| crystal | space group | theory | conduction-electron plasma energy [eV] |
|---|---|---|---|
| tetragonal CrB | - | r²SCAN, from the optical spectrum | 3.42 |
| DyS2 | P4/nmm | r²SCAN, from the optical spectrum | 5.49 |
| Y2Cu2In | P4/mbm | r²SCAN, from the optical spectrum | 4.01 |
| NbSbHS2 | P-6m2 | r²SCAN, from the optical spectrum | 5.97 |